Relaxed structures from a DFT study of the reaction B-O + H2S → B-SH + H-O of one molecule with one B-O bond in borophosphosilicate glass with three B and two P to 14 Si (modelled as Si28B6P4O75)

They can include metastable forms, forms that only their symmetry keeps from distorting, and reference structures, such as a clean host or a free molecule. Many lattices were held, and may come from another functional. Learned potentials proposed many of the starting structures, and made any amorphous part.

A cell of the film after the reaction (6 B, 2 H, 75 O, 4 P, 1 S and 28 Si atoms), relaxed in r2SCAN+rVV10:
116
Lattice="11.6022 -0.2262 0.2442 -0.2275 11.764 -0.137 0.246 -0.1383 11.7051" pbc="T T T"
Si 5.813 8.56 0.141
B 4.489 1.427 0.242
O 1.281 8.93 0.151
O 10.671 0.475 0.319
O 8.312 1.602 0.347
O 4.793 9.798 0.305
O 5.228 7.113 0.644
O 9.646 3.748 0.723
O 3.477 2.564 0.816
O 8.245 10.841 0.753
Si 10.22 5.241 0.862
O 0.216 5.384 0.928
O 7.148 8.775 1.024
Si 9.231 0.492 1.062
O 4.86 0.64 1.379
O 2.594 10.634 1.429
Si 4.242 10.861 1.399
B 0.988 4.457 1.539
O 4.812 4.608 1.505
O 2.369 4.688 1.521
P 1.861 9.259 1.551
B 7.863 9.809 1.551
P 3.575 3.733 1.734
O 7.14 5.654 1.778
Si 5.566 6.05 1.816
O 9.479 6.063 2.032
O 2.709 8.184 2.093
S 0.253 3.01 2.319
B 8.181 6.316 2.376
O 0.591 9.547 2.414
O 9.41 0.841 2.651
O 4.905 10.407 2.8
H 1.367 2.502 2.863
O 8.213 9.789 2.865
H 1.526 7.105 3.038
O 3.556 3.315 3.22
O 5.073 6.505 3.268
O 7.895 7.229 3.334
O 0.644 7.097 3.469
Si 0.103 8.603 3.701
Si 8.553 8.605 3.912
O 10.122 8.378 4
O 7.452 0.785 4.133
P 9.019 0.731 4.158
Si 4.504 10.198 4.337
O 2.921 10.435 4.515
O 5.32 2.13 4.736
O 9.376 2.147 4.763
Si 3.87 2.799 4.757
Si 4.939 7.119 4.755
O 4.939 8.722 4.781
O 9.397 11.398 4.766
O 0.644 9.297 5.031
O 2.775 1.718 5.198
O 5.275 11.292 5.249
Si 6.276 0.93 5.259
O 0.208 1.854 5.284
O 3.517 6.61 5.334
O 7.843 8.767 5.351
O 1.324 5 5.463
O 3.771 4.075 5.727
O 6.203 6.668 5.684
Si 1.827 10.138 5.675
Si 10.481 2.44 5.937
O 10.676 4.046 5.934
B 11.615 5.018 6.007
Si 2.804 5.351 6.034
Si 1.49 1.36 6.124
Si 7.421 7.544 6.324
O 1.291 11.545 6.269
O 11.249 6.282 6.441
O 8.745 6.564 6.539
O 6.867 1.327 6.692
O 2.536 9.255 6.82
P 10.095 7.023 7.216
O 10.297 8.458 7.293
O 10.003 1.996 7.403
O 1.416 2.183 7.519
O 2.668 5.619 7.605
O 6.981 8.105 7.759
Si 6.808 1.252 8.304
Si 3.091 9.361 8.322
O 4.51 8.627 8.427
O 10.059 6.31 8.623
O 3.145 10.911 8.723
O 5.692 0.227 8.847
O 8.231 0.731 8.845
O 3.575 1.768 8.843
Si 9.703 1.38 8.859
O 6.501 2.737 8.874
Si 5.85 7.858 8.871
Si 2.061 2.311 9.005
O 5.595 6.264 9.043
Si 2.23 5.407 9.145
O 10.727 0.225 9.336
O 2.044 8.666 9.33
Si 4.198 0.389 9.444
O 0.824 6.102 9.443
O 2.047 3.843 9.456
B 4.74 5.559 9.836
Si 10.989 6.534 9.947
O 9.778 2.578 9.968
O 3.442 5.991 10.036
O 1.241 1.504 10.141
O 6.414 8.373 10.284
O 0.61 10.706 10.297
Si 6.238 3.227 10.406
O 5.125 4.391 10.4
O 11.191 8.077 10.367
Si 0.933 9.154 10.382
Si 11.717 0.143 10.619
O 4.019 0.442 11.034
O 7.654 3.752 11.005
O 10.219 5.819 11.151
O 5.78 2.018 11.335
Si 8.956 2.866 11.345

A cell of the film with the gas or its products, at a minimum along the reaction's path (6 B, 2 H, 75 O, 4 P, 1 S and 28 Si atoms), relaxed in r2SCAN+rVV10:
116
Lattice="11.6022 -0.2262 0.2442 -0.2275 11.764 -0.137 0.246 -0.1383 11.7051" pbc="T T T"
O 1.778 8.823 0.045
O 8.507 1.592 0.197
O 5.103 9.925 0.253
O 10.846 0.48 0.545
O 5.29 7.255 0.561
O 7.44 8.773 0.606
Si 10.325 4.988 0.844
O 8.354 10.925 0.87
O 2.592 3.144 1.036
Si 9.339 0.569 1.131
O 5.081 0.717 1.221
O 0.204 5.229 1.239
O 2.835 10.73 1.296
Si 4.48 10.924 1.349
O 4.348 4.925 1.369
B 7.961 9.745 1.417
P 2.205 9.306 1.466
O 6.875 5.45 1.646
Si 5.399 6.125 1.71
P 3.147 4.119 1.96
O 9.177 5.126 1.951
B 1.01 5.856 2.137
O 3.093 8.354 2.13
B 8.05 5.861 2.202
O 0.833 9.57 2.181
O 2.205 5.267 2.497
O 9.37 1.161 2.655
O 0.669 7.024 2.72
O 8.071 9.539 2.75
O 5.082 10.535 2.784
O 8.081 6.945 3.018
O 5.129 6.637 3.198
O 3.696 3.509 3.295
Si 0.228 8.466 3.256
O 10.25 8.364 3.516
Si 8.652 8.328 3.636
H 11.032 4.3 3.819
O 7.361 0.895 4.039
P 8.93 0.787 4.117
Si 4.615 10.205 4.292
O 3.011 10.3 4.349
O 9.268 11.313 4.495
S 10.259 5.034 4.631
Si 5.042 7.142 4.711
O 0.841 8.822 4.697
Si 3.783 2.865 4.787
O 5.121 8.758 4.784
O 5.262 2.241 4.935
O 2.738 1.665 5.043
O 9.288 2.046 4.99
Si 6.255 1.007 5.246
O 0.16 1.965 5.218
O 8.135 8.439 5.156
O 5.249 11.364 5.236
O 1.279 5.347 5.294
Si 1.789 9.955 5.348
O 3.651 6.631 5.353
O 6.324 6.573 5.562
O 1.025 11.348 5.617
B 11.588 5.466 5.772
Si 1.421 1.182 5.853
O 3.499 4.052 5.855
Si 2.735 5.484 6.011
Si 10.366 2.015 6.233
Si 7.512 7.444 6.258
O 7.06 1.311 6.612
O 2.406 9.323 6.691
O 8.766 6.509 6.828
O 11.28 6.235 6.876
O 10.342 3.4 7.076
O 10.105 0.835 7.32
O 1.434 1.606 7.408
O 10.281 8.5 7.414
P 10.093 7.061 7.487
O 6.877 8.184 7.535
O 2.478 5.854 7.553
H 10.203 3.286 8.032
Si 6.835 1.129 8.196
O 4.523 9.01 8.24
Si 3.013 9.537 8.151
O 5.497 0.277 8.416
Si 5.714 7.999 8.637
O 2.922 11.103 8.562
O 5.145 6.487 8.703
Si 1.862 2.21 8.833
O 8.069 0.324 8.872
Si 9.641 0.711 8.853
O 6.633 2.582 8.876
O 1.56 3.78 8.881
O 3.46 1.944 8.964
Si 2.077 5.299 9.013
O 10.043 6.475 8.95
Si 4.132 0.495 9.229
O 2.09 8.75 9.207
O 9.756 2.204 9.555
B 4.737 5.524 9.588
O 10.564 -0.282 9.728
O 0.867 6.127 9.676
O 3.415 5.375 9.918
O 1.044 1.484 10.019
O 5.662 4.695 10.136
O 6.344 8.346 10.071
Si 11.073 6.647 10.209
Si 6.448 3.322 10.311
Si 1.17 9.182 10.447
O 11.366 8.191 10.562
O 0.888 10.744 10.589
Si 11.758 0.028 10.802
O 4.412 0.389 10.813
O 7.944 3.685 10.829
Si 9.218 2.721 11.011
O 5.729 2.329 11.365
O 10.341 6.051 11.5
B 5.141 1.152 11.693
O 10.443 3.462 11.739
Si 6.22 8.457 11.662

A cell of the film after the reaction (6 B, 2 H, 75 O, 4 P, 1 S and 28 Si atoms), relaxed in r2SCAN+rVV10:
116
Lattice="11.6022 -0.2262 0.2442 -0.2275 11.764 -0.137 0.246 -0.1383 11.7051" pbc="T T T"
O 1.675 8.8 0.096
O 10.136 3.616 0.22
O 8.504 1.578 0.258
O 5.042 9.937 0.285
O 5.196 7.256 0.55
O 10.841 0.435 0.564
O 7.348 8.734 0.711
Si 10.314 5.125 0.76
O 8.323 10.882 0.778
O 2.597 3.145 0.967
O 0.228 5.503 1.044
Si 9.331 0.511 1.141
O 5.017 0.735 1.252
O 2.762 10.74 1.304
O 4.364 4.892 1.395
B 7.947 9.743 1.413
Si 4.409 10.941 1.374
P 2.132 9.316 1.496
O 6.893 5.56 1.626
Si 5.373 6.135 1.705
P 3.115 4.109 1.924
O 9.241 5.505 1.885
B 0.997 5.931 2.081
B 8.034 6.049 2.196
O 3.043 8.383 2.157
O 0.766 9.577 2.228
O 2.159 5.258 2.417
O 9.375 1.005 2.695
O 8.169 9.616 2.741
O 0.694 7.03 2.81
O 5.021 10.567 2.81
O 7.968 7.032 3.138
O 5.093 6.641 3.193
O 3.592 3.481 3.279
Si 0.206 8.465 3.323
O 10.222 8.281 3.639
Si 8.626 8.409 3.702
O 7.38 0.743 4.083
P 8.949 0.673 4.168
S 10.624 4.582 4.332
Si 4.568 10.218 4.317
O 2.969 10.332 4.389
O 9.328 11.24 4.594
Si 5.026 7.154 4.703
O 0.829 8.845 4.745
O 5.274 2.175 4.799
Si 3.8 2.831 4.755
H 9.468 5.116 4.752
O 5.078 8.765 4.778
O 9.26 1.969 5.002
O 2.741 1.664 5.098
Si 6.247 0.966 5.246
O 8.041 8.586 5.191
O 0.163 1.992 5.26
O 1.393 5.188 5.268
O 5.219 11.342 5.292
B 0.084 5.532 5.354
O 3.654 6.625 5.36
Si 1.764 9.974 5.404
O 6.313 6.614 5.56
O 1.004 11.365 5.689
O 3.656 4.027 5.842
Si 1.413 1.198 5.902
Si 2.82 5.415 6.005
Si 10.351 2.054 6.229
Si 7.499 7.491 6.245
O 7.004 1.354 6.618
O 11.29 6.204 6.561
O 8.798 6.527 6.635
O 2.394 9.32 6.731
O 10.223 3.473 7.019
P 10.164 7.046 7.243
O 10.371 8.482 7.18
O 10.13 0.919 7.37
O 1.426 1.629 7.453
O 2.543 5.764 7.544
O 6.934 8.133 7.602
H 10.105 3.392 7.98
Si 6.831 1.184 8.211
O 4.566 9.02 8.21
Si 3.048 9.54 8.171
O 5.518 0.309 8.476
O 2.945 11.109 8.56
O 10.151 6.458 8.701
Si 5.733 8.005 8.671
O 5.142 6.505 8.761
O 8.082 0.401 8.879
Si 9.655 0.778 8.895
Si 1.862 2.207 8.884
O 6.635 2.641 8.886
O 3.463 1.955 8.991
O 1.543 3.772 8.952
Si 2.113 5.274 9.015
Si 4.132 0.505 9.255
O 2.178 8.748 9.269
O 9.788 2.245 9.648
B 4.75 5.532 9.64
O 0.914 6.168 9.588
O 10.556 -0.26 9.739
O 3.428 5.353 9.948
Si 11.086 6.637 10.028
O 1.059 1.464 10.067
O 6.331 8.389 10.109
O 5.684 4.723 10.2
Si 6.446 3.331 10.348
O 11.36 8.171 10.449
Si 1.16 9.154 10.44
O 0.871 10.714 10.572
Si 11.754 0.01 10.817
O 4.367 0.385 10.844
O 7.931 3.671 10.9
Si 9.217 2.73 11.106
O 10.263 5.963 11.216
O 5.708 2.315 11.364
B 5.096 1.157 11.715
Si 6.151 8.467 11.698

A cell of the film with the gas or its products, at a minimum along the reaction's path (6 B, 2 H, 75 O, 4 P, 1 S and 28 Si atoms), relaxed in r2SCAN+rVV10:
116
Lattice="11.586 -0.1033 0.2494 -0.1051 11.793 0.2544 0.2481 0.2535 11.7058" pbc="T T T"
O 8.466 1.127 0.411
Si 7.374 2.33 0.396
O 0.006 9.575 0.542
Si 1.823 6.86 0.781
O 2.182 8.47 0.788
O 5.973 1.744 0.99
O 0.241 6.683 0.975
O 1.948 10.938 0.969
O 9.556 7.965 1.172
Si 5.461 10.332 1.227
O 7.869 3.558 1.297
B 5.984 7.706 1.274
O 7.054 10.659 1.287
O 0.064 0.729 1.682
O 5.237 8.795 1.662
O 9.564 5.417 1.913
O 2.685 6.13 1.935
Si 10.385 6.775 1.905
O 10.184 2.79 2.24
O 6.207 6.756 2.218
O 2.538 1.059 2.328
Si 9.058 3.947 2.314
O 4.797 11.361 2.291
Si 1.334 11.748 2.252
Si 5.535 1.038 2.375
Si 10.525 1.335 2.848
O 9.277 0.291 2.917
O 4.493 1.959 3.199
B 3.157 1.728 3.32
O 6.784 0.948 3.375
O 10.701 7.281 3.448
O 1.074 10.702 3.446
Si 2.79 6.182 3.547
O 8.452 3.964 3.81
Si 5.811 6.95 3.793
Si 8.068 0.225 3.992
O 4.198 6.832 3.96
O 1.483 7.09 4.007
O 2.646 4.769 4.272
O 10.971 1.537 4.416
O 2.495 2.184 4.414
O 11.393 5.034 4.404
O 6.267 8.368 4.379
O 6.667 5.802 4.517
P 11.572 6.478 4.481
B 1.423 10.404 4.726
O 7.625 10.507 4.657
Si 7.65 4.64 5.02
O 2.656 10.744 5.192
O 8.535 1.051 5.306
Si 2.852 3.519 5.256
Si 6.53 9.583 5.391
O 0.482 9.768 5.484
Si 10.014 1.538 5.727
O 6.765 3.509 5.738
O 4.393 3.598 5.742
O 5.188 10.438 5.679
O 11.207 7.143 5.831
O 8.71 5.204 6.135
B 5.576 3.072 6.208
H 4.829 5.59 6.444
Si 0.33 8.461 6.407
Si 3.755 10.684 6.382
O 9.966 2.939 6.49
O 1.852 3.508 6.528
O 10.594 0.429 6.785
H 6.48 6.574 6.816
O 7.143 9.049 6.792
O 3.82 0.288 6.916
O 1.774 7.973 6.905
S 5.171 6.748 7.032
O 5.598 2.128 7.177
Si 9.432 4.252 7.249
O 3.471 9.537 7.471
O 0.95 1.28 7.802
B 2.727 8.454 7.776
Si 1.744 2.705 7.93
O 10.759 4.918 7.95
O 10.898 8.622 7.852
Si 4.423 1.352 7.972
P 11.074 0.646 8.265
O 8.333 3.959 8.377
Si 7.318 9.292 8.375
O 3.213 2.318 8.451
O 8.772 9.947 8.656
O 1.002 6.042 8.925
O 2.956 7.789 8.929
O 6.128 10.248 8.903
O 0.873 3.61 8.952
O 5.788 4.394 9.026
Si 10.308 9.592 8.973
O 11.185 10.971 9.006
O 10.222 1.466 9.114
O 3.531 5.191 9.08
O 7.243 7.884 9.15
O 5.102 0.717 9.273
P 11.539 4.779 9.312
B 4.87 5.347 9.376
Si 2.492 6.367 9.513
Si 7.329 4.26 9.585
Si 5.917 11.329 10.091
O 5.224 6.422 10.176
O 7.688 5.649 10.361
Si 6.746 6.964 10.381
O 10.471 8.822 10.384
O 1.985 10.109 10.38
O 10.719 4.801 10.51
O 7.41 11.775 10.539
O 7.334 3.031 10.6
O 2.461 6.431 11.107
O 5.175 10.755 11.415
O 6.758 7.859 11.722
P 1.751 9.975 11.806
O 9.572 10.757 11.831
Si 10.372 9.376 11.895
Si 8.26 11.67 11.915

A cell of the film after the reaction (6 B, 2 H, 75 O, 4 P, 1 S and 28 Si atoms), relaxed in r2SCAN+rVV10:
116
Lattice="11.586 -0.1033 0.2494 -0.1051 11.793 0.2544 0.2481 0.2535 11.7058" pbc="T T T"
O 8.684 1.008 0.408
Si 7.676 2.275 0.449
O -0.047 9.415 0.401
Si 1.87 6.853 0.77
O 1.776 10.926 0.826
O 6.197 1.75 0.884
O 2.151 8.476 0.888
O 0.31 6.56 0.982
O 9.58 7.758 1.108
B 5.95 7.905 1.208
Si 5.394 10.476 1.203
O 6.993 10.75 1.32
O 8.124 3.399 1.481
O 5.158 8.94 1.648
O 2.355 1.284 1.801
O 2.772 6.083 1.865
Si 10.475 6.685 1.937
O 9.701 5.312 2.082
O 6.22 6.888 2.053
Si 5.468 1.23 2.234
O 4.7 11.551 2.194
Si 1.351 11.752 2.17
O 11.491 0.275 2.263
O 10.468 2.717 2.435
Si 9.288 3.827 2.503
O 4.306 2.267 2.653
B 2.988 1.941 2.805
O 9.019 0.518 3.016
Si 10.476 1.229 3.077
O 10.831 7.305 3.431
O 1.713 10.842 3.44
O 6.498 1.128 3.469
Si 2.898 6.146 3.486
Si 5.924 6.914 3.664
O 4.318 6.782 3.863
O 2.325 2.23 3.958
O 8.64 3.775 3.976
O 1.619 7.088 3.965
Si 7.797 0.394 4.066
O 2.731 4.756 4.242
O 6.901 5.763 4.191
P 0.117 6.634 4.245
O 6.373 8.297 4.332
O 11.485 5.089 4.49
O 7.409 10.634 4.607
O 10.804 1.355 4.679
B 1.572 10.601 4.768
Si 2.825 3.354 5.022
Si 7.707 4.625 4.983
O 0.514 9.851 5.211
Si 6.422 9.568 5.294
O 8.271 1.103 5.448
O 4.959 10.242 5.444
O 4.332 3.084 5.486
O 2.489 11.091 5.645
O 6.678 3.607 5.666
O 11.373 7.253 5.821
Si 9.761 1.508 5.916
O 8.736 5.272 6.088
B 5.382 3.701 6.204
O 1.831 3.261 6.31
Si 0.394 8.676 6.316
Si 3.846 10.808 6.458
O 9.827 2.939 6.63
S 5.078 5.574 6.71
O 6.98 9.128 6.741
O 4.438 0.422 6.827
H 3.739 5.555 6.781
O 1.823 8.322 6.938
O 10.188 0.409 7.056
Si 9.442 4.38 7.239
O 5.455 2.82 7.547
O 3.611 9.72 7.634
O 0.761 1.211 7.696
O 10.904 8.877 7.698
Si 1.658 2.574 7.756
O 10.842 5.013 7.827
B 2.871 8.59 7.78
Si 4.515 1.518 7.989
H 5.695 3.41 8.348
Si 7.216 9.337 8.311
P 10.91 0.678 8.423
O 3.068 2.108 8.374
O 8.37 4.287 8.433
O 8.691 9.936 8.586
O 0.895 3.599 8.747
O 1.211 6.011 8.738
O 3.241 7.653 8.692
Si 10.221 9.614 8.932
O 6.103 10.351 8.898
O 7.137 7.914 9.062
P 11.665 4.825 9.156
O 11.014 11.02 9.219
O 5.271 0.938 9.278
O 10.255 1.594 9.341
O 3.655 5.084 9.337
Si 2.641 6.369 9.447
O 5.944 4.343 9.468
B 4.965 5.305 9.66
Si 7.585 4.44 9.809
Si 5.962 11.441 10.081
O 5.287 6.476 10.289
O 10.357 8.697 10.264
O 2.026 9.885 10.336
O 10.888 4.91 10.381
Si 6.774 7.13 10.412
O 7.792 5.869 10.544
O 7.471 11.794 10.549
O 7.849 3.158 10.694
O 2.466 6.633 11.005
O 5.152 10.904 11.376
O 6.739 8.169 11.646
Si 10.312 9.181 11.807
P 1.706 9.874 11.755
O 9.467 10.53 11.849
Si 8.289 11.601 11.938

A cell of the film with the gas or its products, at a minimum along the reaction's path (6 B, 2 H, 75 O, 4 P, 1 S and 28 Si atoms), relaxed in r2SCAN+rVV10:
116
Lattice="11.6022 -0.2262 0.2442 -0.2275 11.764 -0.137 0.246 -0.1383 11.7051" pbc="T T T"
Si 5.846 8.653 0.102
O 1.316 8.778 0.199
O 4.829 9.882 0.328
O 10.797 0.574 0.525
O 8.398 1.661 0.573
O 2.487 3.486 0.645
O 5.175 7.244 0.558
O 9.816 3.797 0.675
Si 10.352 5.309 0.768
O 8.35 10.92 0.827
O 7.188 8.864 0.973
Si 9.35 0.55 1.251
O 4.758 0.652 1.331
O 0.134 5.573 1.354
O 9.236 6.295 1.393
O 2.56 10.587 1.444
Si 4.2 10.847 1.449
B 7.966 9.828 1.538
O 4.383 4.881 1.573
O 6.924 5.656 1.621
P 1.92 9.156 1.579
P 3.043 4.111 1.833
Si 5.38 6.159 1.756
B 8.031 6.337 2.059
O 2.85 8.156 2.101
B 0.958 5.872 2.391
O 0.626 9.356 2.436
O 2.139 5.165 2.594
O 9.567 0.861 2.843
O 8.392 9.717 2.825
O 4.893 10.484 2.854
O 3.391 3.07 2.958
O 7.886 7.174 3.128
O 5.11 6.748 3.216
O 0.643 6.827 3.311
Si 0.148 8.327 3.642
S 9.382 4.496 3.799
Si 8.602 8.457 3.808
H 9.722 5.784 3.942
O 10.161 8.117 3.965
O 7.531 0.72 4.186
P 9.093 0.643 4.322
Si 4.517 10.228 4.401
O 5.331 2.09 4.468
Si 3.831 2.686 4.48
O 2.92 10.338 4.524
Si 4.924 7.175 4.742
O 4.984 8.78 4.895
O 9.426 11.253 4.871
H 8.71 4.505 4.958
O 0.772 8.903 4.986
O 2.888 1.549 5.135
O 9.41 2.002 5.067
Si 6.269 0.993 5.193
O 0.318 1.851 5.217
O 7.882 8.635 5.238
O 3.501 6.617 5.275
O 5.257 11.365 5.291
O 3.771 4.031 5.355
O 1.321 4.986 5.579
Si 1.789 9.958 5.617
O 6.164 6.64 5.669
Si 2.887 5.266 5.903
Si 1.568 1.199 6.007
Si 10.619 2.273 6.147
O 1.144 11.374 6.051
B 11.624 4.91 6.196
Si 7.388 7.514 6.289
O 10.798 3.859 6.429
O 11.136 6.198 6.354
O 6.821 1.566 6.599
O 8.664 6.488 6.579
O 2.463 9.19 6.864
P 10.042 6.979 7.171
O 10.247 8.416 7.168
O 1.559 1.923 7.45
O 3.058 5.321 7.499
O 10.282 1.62 7.565
O 6.968 8.168 7.691
Si 6.804 1.354 8.202
Si 3.108 9.512 8.292
O 4.597 8.934 8.389
O 3.027 11.118 8.481
O 5.625 0.331 8.581
O 10.075 6.329 8.606
O 8.17 0.698 8.742
O 1.034 6.327 8.825
Si 5.849 8.023 8.836
Si 2.291 5.327 8.917
Si 9.688 1.176 8.985
O 3.559 1.958 9.035
Si 1.972 2.3 8.967
O 6.531 2.76 8.954
O 5.461 6.468 9.029
O 1.709 3.858 9.228
Si 4.185 0.486 9.269
O 2.243 8.85 9.466
O 10.546 -0.021 9.653
Si 11.24 6.537 9.736
B 4.74 5.632 9.828
O 9.74 2.43 10.025
O 3.384 5.815 9.995
O 1.151 1.457 10.065
O 6.456 8.519 10.242
O 11.345 8.06 10.266
O 5.333 4.576 10.43
Si 6.279 3.296 10.471
Si 1.027 9.158 10.456
O 0.656 10.7 10.546
Si 11.706 0.103 10.784
O 4.276 0.265 10.864
O 10.882 5.594 10.957
O 7.712 3.689 11.105
O 5.628 2.161 11.423
Si 9.043 2.848 11.436
B 4.962 1.036 11.768

A cell of the film with the gas or its products, at a minimum along the reaction's path (6 B, 2 H, 75 O, 4 P, 1 S and 28 Si atoms), relaxed in r2SCAN+rVV10:
116
Lattice="11.6022 -0.2262 0.2442 -0.2275 11.764 -0.137 0.246 -0.1383 11.7051" pbc="T T T"
Si 5.817 8.604 0.142
O 1.516 8.845 0.066
O 10.776 0.48 0.396
O 8.396 1.564 0.41
O 4.809 9.837 0.374
O 5.156 7.188 0.594
O 2.568 3.43 0.769
O 9.817 3.681 0.761
O 8.333 10.822 0.761
Si 10.295 5.212 0.923
O 7.164 8.787 1.013
Si 9.332 0.461 1.121
O 4.763 0.635 1.335
O 0.204 5.513 1.259
P 1.938 9.152 1.523
B 7.939 9.776 1.538
O 2.578 10.588 1.51
Si 4.216 10.837 1.483
O 4.439 4.853 1.711
O 6.952 5.685 1.73
Si 5.4 6.165 1.834
P 3.075 4.114 1.944
O 9.323 6.045 1.888
O 2.812 8.134 2.108
B 0.957 5.869 2.339
B 8.047 6.263 2.327
O 0.562 9.298 2.259
O 2.155 5.222 2.602
O 9.547 0.799 2.702
O 8.343 9.727 2.834
O 4.961 10.491 2.865
O 3.344 3.148 3.151
O 0.536 6.806 3.238
O 5.132 6.807 3.274
O 7.865 7.196 3.306
Si 0.132 8.341 3.547
Si 8.601 8.519 3.877
O 10.167 8.233 3.999
O 7.558 0.797 4.136
P 9.122 0.685 4.201
S 7.715 4.122 4.296
Si 4.568 10.303 4.416
O 5.316 2.127 4.542
O 2.972 10.474 4.496
Si 3.833 2.738 4.65
H 6.742 4.999 4.572
O 9.541 2.078 4.808
Si 4.951 7.252 4.798
O 0.864 8.937 4.829
O 9.448 11.331 4.814
O 4.98 8.85 4.946
Si 6.334 1.06 5.194
O 2.925 1.583 5.315
O 0.384 1.933 5.257
H 8.436 4.545 5.343
O 3.549 6.649 5.322
O 7.913 8.76 5.32
O 5.343 11.415 5.293
O 1.35 5.039 5.523
Si 1.823 10 5.533
O 3.788 4.064 5.574
O 6.201 6.746 5.734
B 0.044 5.253 5.828
Si 10.629 2.411 5.977
O 10.724 4.033 5.998
Si 2.881 5.345 5.982
O 1.116 11.37 6.023
Si 1.558 1.203 6.089
Si 7.447 7.606 6.347
O 11.245 6.292 6.455
O 6.92 1.579 6.604
O 8.754 6.605 6.599
O 2.525 9.196 6.738
P 10.122 7.056 7.25
O 10.36 8.488 7.297
O 10.203 1.939 7.448
O 1.49 1.837 7.572
O 2.876 5.551 7.569
O 7.017 8.194 7.774
Si 6.892 1.336 8.2
Si 3.102 9.409 8.211
O 4.548 8.744 8.373
O 3.136 11.002 8.486
O 5.757 0.251 8.563
O 8.294 0.751 8.729
O 10.087 6.351 8.659
Si 9.786 1.341 8.884
O 3.667 1.838 8.947
Si 5.86 7.952 8.865
Si 2.095 2.233 9.017
O 6.561 2.721 8.974
Si 2.295 5.342 9.058
O 5.573 6.37 9.052
Si 4.304 0.38 9.236
O 1.931 3.796 9.275
O 0.929 6.15 9.251
O 2.089 8.737 9.254
O 10.753 0.17 9.435
B 4.795 5.595 9.865
Si 11.104 6.494 9.935
O 9.821 2.536 9.995
O 3.456 5.867 10.043
O 1.332 1.44 10.195
O 6.4 8.488 10.28
O 11.289 8.02 10.428
Si 1.023 9.124 10.379
O 0.66 10.666 10.391
Si 6.31 3.257 10.489
O 5.318 4.504 10.468
Si 11.786 0.112 10.689
O 4.378 0.203 10.837
O 7.739 3.68 11.12
O 10.459 5.668 11.132
O 5.675 2.123 11.443
Si 9.072 2.824 11.413
B 5.01 0.994 11.763

A cell of the film with the gas or its products, at a minimum along the reaction's path (6 B, 2 H, 75 O, 4 P, 1 S and 28 Si atoms), relaxed in r2SCAN+rVV10:
116
Lattice="11.6022 -0.2262 0.2442 -0.2275 11.764 -0.137 0.246 -0.1383 11.7051" pbc="T T T"
O 1.783 9.015 -0.065
Si 5.992 8.444 0.034
O 10.57 0.561 0.34
O 5.057 9.743 0.264
O 8.13 1.486 0.378
O 2.586 3.561 0.508
O 5.299 7.058 0.535
O 9.602 3.502 0.82
O 8.236 10.776 0.789
O 7.351 8.596 0.908
Si 10.349 4.913 0.985
Si 9.15 0.458 1.099
O 5.078 0.588 1.136
Si 4.505 10.806 1.332
P 2.18 9.26 1.416
O 2.857 10.674 1.412
B 7.971 9.657 1.514
O 4.561 4.703 1.627
O 0.124 4.954 1.567
P 3.12 4.09 1.748
O 9.412 6.005 1.703
O 7.074 5.547 1.758
Si 5.516 6.024 1.765
O 3.029 8.217 1.989
B 8.174 6.212 2.234
O 0.813 9.454 2.174
B 1.001 5.73 2.254
O 2.299 5.266 2.445
O 9.437 0.844 2.667
O 5.206 10.482 2.741
O 0.608 6.91 2.795
O 8.322 9.619 2.824
O 3.233 2.997 2.877
O 5.199 6.675 3.183
O 8.063 7.078 3.279
Si 0.312 8.389 3.345
Si 8.74 8.441 3.849
O 10.353 8.396 3.842
O 7.398 1.246 3.946
P 8.906 0.865 4.132
Si 4.783 10.221 4.272
Si 3.578 2.67 4.441
O 3.178 10.275 4.385
O 5.092 2.148 4.531
Si 5.082 7.16 4.691
O 1.102 8.698 4.712
O 9.541 2.179 4.771
O 5.25 8.77 4.767
O 8.918 11.458 4.827
S 10.139 5.494 4.934
Si 6.223 1.154 5.088
O 2.644 1.511 5.056
O 5.458 11.407 5.144
O 1.224 5.569 5.209
O 3.652 6.663 5.25
O 3.422 4.041 5.255
B 0.05 4.897 5.301
O 8.119 8.608 5.333
Si 2.085 9.74 5.446
O 11.668 0.928 5.512
H 9.27 4.712 5.596
O 6.319 6.632 5.619
Si 2.76 5.424 5.749
Si 1.477 0.881 5.99
Si 10.658 2.076 5.978
O 1.34 11.052 5.995
O 11.565 3.426 6.052
Si 7.297 7.688 6.383
O 6.837 1.682 6.481
H 10.799 7.043 6.454
O 2.809 9.037 6.712
O 10.781 7.72 7.164
O 2.725 5.405 7.341
O 8.42 6.861 7.257
O 1.417 1.593 7.435
O 10.037 1.878 7.437
O 6.415 8.484 7.476
Si 6.745 1.383 8.066
P 9.53 7.6 8.11
O 5.537 0.349 8.325
Si 2.951 9.453 8.264
O 2.93 11.064 8.434
O 8.086 0.715 8.656
O 9.171 8.87 8.715
O 6.467 2.779 8.837
Si 2.104 5.222 8.81
O 5.266 6.452 8.774
Si 5.649 8.026 8.821
Si 9.594 1.248 8.856
Si 1.884 2.141 8.887
O 4.306 8.909 8.92
O 3.482 1.876 8.962
O 1.594 3.709 9.011
O 0.831 6.182 8.963
Si 4.159 0.418 9.147
O 9.867 6.445 9.131
O 1.691 8.859 9.059
O 10.545 0.058 9.391
B 4.634 5.59 9.631
O 3.277 5.652 9.827
O 9.652 2.417 9.993
O 1.131 1.346 10.074
Si 11.169 6.357 10.101
O 6.524 8.24 10.16
Si 6.222 3.329 10.346
O 5.341 4.646 10.293
Si 0.938 9.117 10.446
O 0.362 10.593 10.527
Si 11.567 0.056 10.656
O 4.417 0.162 10.722
O 11.394 7.775 10.848
O 7.639 3.684 11.042
O 10.922 5.23 11.19
O 5.535 2.201 11.264
Si 8.885 2.731 11.393
B 5.089 0.978 11.601
